bixbyite In2O3 (Ia-3, No. 206), P interstitial defect (P_i), charge state +5 / PBEsol / distance from P to O (the nearest O): 1.55 Å / distance from P to O (the 2nd to 3rd nearest O): 1.56 Å / distance from P to O (the 4th nearest O): 1.57 Å